## zircon-type HfO₄Si, C_O–V_O pair, in the most stable geometry along its diffusion pathway
HSE06 results
remark: a rival form or path lies close; not checked against measurements
lowest principal value of the defect elastic dipole, q = -2, Fermi energy at the valence-band maximum (expansion positive): 5.9 eV
intermediate principal component of the defect elastic dipole in charge state -2, Fermi energy at the valence-band maximum, positive for a defect that expands the host: 7.9 eV
largest elastic dipole eigenvalue at charge -2, Fermi energy at the valence-band maximum (positive if the lattice expands): 9.4 eV

## monoclinic ZrO2 [P21/c], Sc on Zr's site, in its lowest form at each charge
r2SCAN results
remark: not checked against measurements
lowest principal value of the defect elastic dipole, q = -1, Fermi energy at the valence-band maximum (expansion positive): -2.0 eV
intermediate principal component of the defect elastic dipole in charge state -1, Fermi energy at the valence-band maximum, positive for a defect that expands the host: -1.4 eV
largest elastic dipole eigenvalue at charge -1, Fermi energy at the valence-band maximum (positive if the lattice expands): 2.8 eV